1. TiSn₃NbS₁₀ in P3m1: SOGGA electronic density of states near the Fermi level (within about 0.4 eV) 0.232 states/eV per atom
2. Ti₃InN₂ in P6₃/mmc, neutral interstitial hydrogen atom, supercell of 48 atoms: r²SCAN electronic density of states near the Fermi level (within about 0.4 eV) 0.487 states/eV per atom
3. Hf₅Ga in Cmmm, lead incorporated on the gallium sublattice, on 1 of 6 sublattice sites: GGA-PBEsol energy of substitution 0.75 eV
4. SrPb₂Te₂Se in Immm: GGA-PBEsol cell volume per atom 32.6 Å³/atom
5. ZrP2O6F2, Cl substituting for F in a sheet, 1 in 6: HSE calculated maximum bandgap in the neighbourhood of the Fermi energy 6.105 eV, calculated energy gap between occupied and unoccupied states 6.105 eV
6. ZrAuGaSn in Pmmm, neutral gold-on-zirconium antisite, supercell of 32 atoms: HSE electronic density of states near the Fermi level (within about 0.4 eV) 0.352 states/eV per atom
7. (001) SrCa₂Ir surface in Cmcm, t_film = 9.2 Å: r²SCAN+SOC electron work function 2.81 eV
8. Mg₂Ir₃Zn₆ in C2/m: optB86b-vdW (remark: doubtful: it includes the strain energy of another functional's geometry) enthalpy of formation -0.24 eV per atom